DFT results

compound; space group; case; method; remark; maximum atomic displacement in the host lattice [angstrom]
2H-MoTe2; P63/mmc; neutral H interstitial, 24-atom cell; rev-vdW-DF2; -; 0.083
Hf3GeO8; P-43m; neutral interstitial H, supercell of 24 atoms; PBE; -; 0.197
Ni2TlS2; I4/mmm; neutral interstitial B, supercell of 25 atoms; PBEsol; -; 0.904
BiSbSeTe2; R3m; neutral native Te interstitial, supercell of 35 atoms; PBE+D3(BJ); -; 1.719
TiSn2Se6; P-3m1; neutral interstitial F, supercell of 36 atoms; PBE+D3(BJ); doubtful: the cell, or its vacuum, may be too small for this result; 0.713
ordered W0.5Mo0.5Te2; P-6m2; neutral interstitial Cu, supercell of 24 atoms; rev-vdW-DF2; -; 0.263
WTiIr2O8; Immm; neutral H interstitial, 24-atom cell; r2SCAN; -; 0.300
HfSi2N4; Pm; neutral N-site vacancy (site 2 of 8), supercell of 28 atoms; LDA; -; 0.453
SnGe2; P3m1; neutral interstitial F, supercell of 24 atoms; PBE; -; 0.040
rutile nickel difluoride; -; neutral interstitial O, supercell of 24 atoms; PBEsol; -; 1.503
cubic spinel cadmium indium oxide; -; neutral interstitial H, supercell of 28 atoms; PBE; -; 0.424
Nb2CO; R-3m; neutral interstitial N, supercell of 28 atoms; PBEsol; -; 0.569